First-principles data

## tetragonal Sr4Sb2O (space group I4mm), (001) biaxial strain, ε = +2.4%
PBEsol results
remark: doubtful: two programs disagree under PBEsol
average high-frequency dielectric constant: 8.642
n_∞ (orientational average): 2.940

## Be3Zn5S5Se3 (space group P3m1)
LDA results
E_f: -0.84 eV atom⁻¹